DFT results

FrP2IO8 [C2/m] / r2SCAN shifted to the HSE06 gap + spin-orbit coupling / refractive index at 589 nm (at 32° from a) 1.90 / refractive index at 589 nm (along b) 2.00 / refractive index at 589 nm (at 25° from c) 2.02
Cu2NiMn3P6O24 [P1] / r2SCAN+U shifted to the HSE06 gap / refractive index at 589 nm (at 54° from c) 2.18 / refractive index at 589 nm (at 22° from b) 2.24 / refractive index at 589 nm (at 29° from a) 2.33